- ordered Mg$_{0.5}$Zn$_{0.5}$La(110) surface (space group P4/mmm), 8.0 Å thin film: r2SCAN+SOC (remark: doubtful) density of states within about 0.2 eV of the Fermi level 0.960 states/eV per atom
- Ti2NbCN2 (space group I4mm), (110) surface, 10.7 Å film: TASK calculated band gap 0.00 eV
- La$_5$Pt$_2$Sn (space group Fmmm), neutral missing La atom (VLa) (site 1 of 3), 32-atom host supercell, chemical potentials taken from the elemental phases: mBEEF (remark: doubtful: it includes the strain energy of another functional's geometry) formation energy 1.14 eV
- SrGa$_2$Si$_2$(11-20) surface (space group P-3m1), 8.4 Å thin film: MS-PBEl (remark: doubtful: the gap is so narrow that the bands may be crossed or inverted) calculated smallest direct gap 0.367 eV
- Zr$_2$VN$_2$(110) surface (space group C2/m), 12.3 Å thin film: DFT-LDA work function 2.45 eV
- SrCaCu2As2 (space group P-3m1), Te substituting for As, 1 in 8: r2SCAN+D3(BJ)-ATM calculated gap between filled and empty levels 0.000 eV
- TiNbSn$_4$ (space group I4/mcm), neutral antisite Nb on the Sn sublattice (NbSn), 24-site supercell: r2SCAN+rVV10 density of states within about 0.4 eV of the Fermi level 0.563 states/eV per atom
- GdTlS2 (space group R-3m): TM calculated widest gap near the Fermi level 1.058 eV, calculated gap between filled and empty levels 1.058 eV
- K₂MnH₆ (space group Fm-3m, No. 225): RPA@r2SCAN (remark: doubtful: it includes the strain energy of another functional's geometry) formation energy -0.15 eV/atom
- SrPd$_2$Sb(100) surface (space group Pnma), 11.6 Å thin film: GGA-PBEsol density of states within about 0.2 eV of the Fermi level 0.548 states/eV per atom
- zinc-blende GaAs (space group F-43m), P incorporated on the Ga sublattice (PGa), sublattice concentration 1/16: DSH calculated gap between filled and empty levels 0.664 eV
- CaRu$_2$As$_2$ (space group I4/mmm), Sn incorporated on the As sublattice (SnAs), sublattice concentration 1/10: PET-OMAD-S (machine-learned potential) substitution energy 0.97 eV
- layered perovskite NaLaTiO$_4$(100) surface, 7.5 Å thin film: HSE12s ionization potential 6.07 eV
- MnCo$_3$Ga$_2$ (space group P-3m1), neutral missing Co atom (VCo) (next to 5 Ga and 3 Mn), 36-site supercell: GGA-PBEsol density of states within about 0.4 eV of the Fermi level 0.708 states/eV per atom, spin polarisation near the Fermi level 34.55 %, net spin moment of the cell 24.76 μB, largest spin moment on one atom 2.864 μB
- Pb$_4$SnS$_5$(010) surface (space group C2/m), 8.3 Å thin film: HSE calculated smallest direct gap 1.853 eV
- Y$_3$NiZn$_2$Al$_3$ (space group P-62m): r²SCAN volume 19.5 Å³/atom
- Hf3TaO (space group R-3m): GGA-PBEsol volume 17.0 Å³/atom
- Pd$_2$Si(110) surface (space group Fm-3m), 12.0 Å thin film: DFT-LDA work function 5.12 eV [lab value: Pd2Si (P-62m): work function = 5.1 eV]
- Sr$_4$AuZn$_3$ (space group Pmm2), neutral missing Zn atom (VZn) (site 3 of 3), 32-atom host supercell, chemical potentials taken from the elemental phases: SCAN+rVV10 (remark: doubtful: it includes the strain energy of another functional's geometry) formation energy 0.74 eV
- CrIr$_2$Rh(100) surface (space group I4/mmm), 7.5 Å thin film: GGA-PBEsol magnetic moment 0.30 μB/atom
- AuPO4 (space group I-4): HSE calculated band gap 3.32 eV
- LaAgZn$_2$(100) surface (space group Pnma), 10.5 Å thin film: BLYP density of states within about 0.2 eV of the Fermi level 0.748 states/eV per atom
- GaSn$_2$Bi (space group I-42d): DFT-LDA density of states within about 0.4 eV of the Fermi level 0.186 states/eV per atom
- CrNbCN (space group R3m), neutral antisite N on the C sublattice (NC), 28-site supercell: r²SCAN density of states within about 0.4 eV of the Fermi level 0.241 states/eV per atom, spin polarisation near the Fermi level -39.08 %, net spin moment of the cell 13.26 μB, largest spin moment on one atom 2.307 μB
- Nb$_5$Mn$_4$Ru (space group P4/mmm): MACE-MPA-0 (machine-learned potential) (remark: without LO-TO splitting) highest zone-center phonon 269 cm-1
- La₆AlBi (space group P4/mmm), substitutional indium on the aluminum site (In_Al), 1 in every 4 substituted: GGA-PBEsol density of states within about 0.4 eV of the Fermi level 1.199 states/eV per atom
- ZrSi2-type HfGe$_2$(100) surface, 7.6 Å thin film: HSE work function 4.68 eV
- InSnTe (space group R-3m), sheet, 2 layers: HSEsol calculated smallest direct gap 0.634 eV
- double perovskite Sr$_2$YSbO$_6$(010) surface, 8.8 Å thin film: SG4 electron affinity 3.12 eV
- YIr$_2$Si$_2$ (space group P4/nmm), neutral antisite Y on the Ir sublattice (YIr) (5-fold site), 30-site supercell: vdW-DF-cx density of states within about 0.4 eV of the Fermi level 0.416 states/eV per atom
- SrLa3Zn2 (space group P4/mmm): GGA-PBEsol elastic constant C33 40.03 GPa, elastic constant C44 21.79 GPa, Poisson's ratio (Hill average) 0.253, longitudinal speed of sound in a polycrystal 3.152 km/s, transverse speed of sound in a polycrystal 1.812 km/s, elastic Debye temperature 191.1 K
- NbV$_2$S$_6$ (space group P-31m): LDA+SOC magnetic moment 0.11 μB/atom